At the HSE06 level, a neutral Y vacancy in Ni5YB2 (#71) (32-atom cell, from the pure elements) (remark: doubtful: it includes the strain energy of another functional's geometry) shows a formation energy of 4.79 eV.

According to LDA, PoHgSe2 (C2/m) (remark: doubtful: the gap is so narrow that the bands may be inverted) has an average electron effective mass of 0.21 m_e.